According to MACE-MPA-0 (machine-learned potential), Bi substituting for Ti in TiAu4 (C2/m) (1 in 6) has a ΔE_sub of 1.87 eV. According to PBEsol, titanium chromium copper telluride (Ti₃CrCuTe₈) (R3m) has a theoretical band gap of 0.00 eV. According to rev-vdW-DF2, the Ti-Au-Zn compound TiAuZn₂ (F4̄3m) (remark: doubtful: it includes the strain energy of another functional's geometry) has an enthalpy of formation of -0.29 eV/atom. According to PET-MAD-S 1.6 (machine-learned potential), V_Se (q = 0) (next to 2 Ga) in indium gallium aluminum selenide (In₄Ga₃AlSe₈) (P4̄2m) (32-atom cell, from the pure elements) has an energy of formation of 2.15 eV. At the HSE06 level, Co_Pt in damiaoite (PtIn₂) (1 in 8) shows an electronic DOS in a window of about ±0.4 eV centered on the Fermi energy of 0.370 states/eV per atom. According to PBEsol, P_N in Mg₂SnSiN₄ (I4̄2m) (12.5% P) has a theoretical largest spacing between adjacent energy levels near the Fermi level of 0.306 eV and a theoretical energy gap between occupied and unoccupied states of 0.306 eV. According to PBEsol, the (110) surface of Hf4MoPd3 (P4/mmm) (4.6 Å film) has a surface energy per unit area of 1.85 J/m2. According to vdW-DF-C09, the (112̄0) face of Co-Ni compound Co₃Ni (R3̄m) (6.1 Å film) has an electronic DOS in a window of about ±0.2 eV centered on the Fermi energy of 1.277 states/eV per atom, a spin polarization around the Fermi energy of -68.37 % and a largest local magnetic moment (spin contribution) of 1.857 μ_B. According to PET-MAD-S 1.6 (machine-learned potential), niobium vanadium carbide (NbV₅C₄) (P4/m) has an isotropic shear modulus μ (Hill approximation) of 99.24 GPa, a VRH Young's modulus of 264.4 GPa, an ω_max(Γ) of the simulation cell of 671.7 1/cm, a mixing energy relative to Nb₃C₂ and V₃C₂ in the P4/mbm structure of 70.12 meV atom⁻¹, a Poisson's ratio (Voigt–Reuss–Hill average) of 0.332 and a polycrystalline longitudinal elastic wave velocity vl of 7.650 km/s. At the SCAN+rVV10 level, RbKZn2P2 (P-3m1) shows a CBM effective mass of 0.17 mₑ. According to r²SCAN, Ru_S (site 2 of 3) in hafnium sulfide (HfS₃) (P2₁/m) (16.7% Ru) (remark: doubtful: the moment doesn't fit the electron count, so bands are partly filled on this k-mesh) has a net spin magnetic moment per cell of 1.196 μ_B and a largest local magnetic moment (spin contribution) of 0.929 μ_B. At the r2SCAN+D3(BJ)+SOC level, the Rh-Pt-Cu-Al compound RhPtCuAl (F4̄3m) shows an electronic DOS in a window of about ±0.4 eV centered on the Fermi energy of 0.395 states/eV per atom.